Computed values

We ran EV93 on ordered Ba₀.₅Ca₀.₅Al₂Se₂Te₂ in C222 (+1.5% uniaxial deformation along [010], cell otherwise fixed) and found that its calculated energy gap is 2.3 eV. We ran DFT (PBEsol) on CsRb3Cd4O2Se4 in P1 and found that its calculated energy gap is 1.3 eV. When Zr4Cu in C2/m is calculated with DFT (r2SCAN), the calculated energy gap is 0.0 eV. When S3 Sc2 in Fddd is calculated with LC-ωPBE, the calculated energy gap is 6.7 eV. In experiments on it, the band gap is 2.8 eV. We ran DFT (LDA) on S1 Se5 Sn2 V1 in P3m1 (constrained to the TaSn₂SSe₅ lattice) and found that its calculated energy gap is 0.0 eV. When Se10 V4 Zr1 in P3̄m1 is calculated with r²SCAN+rVV10, the calculated energy gap is 0.0 eV. We ran DFT (LDA) on orthorhombic CaVO₃ in Pnma and found that its calculated energy gap is 0.0 eV. When Fe3 Ni1 in P2/m is calculated with DFT (PBEsol), the calculated energy gap is 0.0 eV. We ran hybrid DFT (HSE06) on Ge3 Se5 Sn3 Te1 in P4mm and found that its calculated energy gap is 0.4 eV. We ran OFR2 on Ga3 In1 N3 Sb1 in Cm and found that its calculated energy gap is 0.0 eV. We ran hybrid DFT (HSE06) on Ba3 O7 Ti2 in Imm2 (-3% biaxial strain parallel to (010), zero out-of-plane strain) and found that its calculated energy gap is 3.5 eV. When Al1 Au2 Cu1 Te4 in Aem2 (external pressure of 1 GPa) is calculated with rMS-RPBEl, the calculated energy gap is 0.0 eV.